DFT results

Formula; Functional; Remark; Diffuson thermal conductivity (Allen-Feldman) at 300 K [W/m-K]; Thermal diffusivity κ/(ρc) at 300 K [mm²/s]
amorphous 61.3Y2O3·27.4ZrO2·11.3SiO2; r2SCAN+rVV10; "a learned potential made the glass; this method failed its lab check; its conductivities tend to be low"; 0.917; 0.390
amorphous Si0.95Al0.05O0.752N0.815; r2SCAN+rVV10; "a learned potential made the glass; this method failed its lab check; its conductivities tend to be low"; 1.15; 0.592
amorphous Hf0.75Si0.25O1.556N0.296; r2SCAN+rVV10; "a learned potential made the glass; this method failed its lab check; its conductivities tend to be low"; 0.717; 0.304
amorphous Al0.41Si0.32Ba0.27O1.128N0.265; r2SCAN+rVV10; "a learned potential made the glass; this method failed its lab check; its conductivities tend to be low"; 0.697; 0.370
amorphous Zr59Si41 oxide; r2SCAN+rVV10; "a learned potential made the glass; this method failed its lab check; its conductivities tend to be low"; 0.812; 0.376
amorphous Si0.64Ca0.23Zr0.13O0.812N0.638; r2SCAN+rVV10; "a learned potential made the glass; this method failed its lab check; its conductivities tend to be low"; 0.898; 0.431
amorphous Al0.73Hf0.27O1.251N0.256; r2SCAN+rVV10; "a learned potential made the glass; this method failed its lab check; its conductivities tend to be low"; 1.01; 0.415
amorphous 51.3ZnO·25.6GeO2·20.5WO3·2.6Al2O3; r2SCAN+rVV10; "a learned potential made the glass; this method failed its lab check; its conductivities tend to be low"; 0.601; 0.261
amorphous 55.5La2O3·26.4Al2O3·18.2BaO; r2SCAN+rVV10; "a learned potential made the glass; this method failed its lab check; its conductivities tend to be low"; 0.692; 0.338
amorphous Si45C22N11H22 (density 2.372 g/cm³); r2SCAN+rVV10; "a learned potential made the glass; this method failed its lab check; its conductivities tend to be low"; 0.841; 0.440
amorphous 74SnO2·26SiO2; r2SCAN+rVV10; "a learned potential made the glass; this method failed its lab check; its conductivities tend to be low"; 0.670; 0.296
amorphous Si23As26Te51; r2SCAN+rVV10; "a learned potential made the glass; this method failed its lab check; its conductivities tend to be low"; 0.119; 0.0999
amorphous Si40B46C14 (density 2.492 g/cm³); r2SCAN+rVV10; "a learned potential made the glass; this method failed its lab check; its conductivities tend to be low"; 0.913; 0.418
amorphous 68.1In2O3·18.5SnO2·13.4ZnO; r2SCAN+rVV10; "a learned potential made the glass; this method failed its lab check; its conductivities tend to be low"; 0.788; 0.316
amorphous 39.7HfO2·32.1SiO2·14.1Al2O3·14.1Y2O3; r2SCAN+rVV10; "a learned potential made the glass; this method failed its lab check; its conductivities tend to be low"; 0.783; 0.336
amorphous 43.9Nb2O5·37.4SiO2·18.7ZrO2; r2SCAN+rVV10; "a learned potential made the glass; the cells have voids; this method failed its lab check; its conductivities tend to be low"; 0.728; 0.366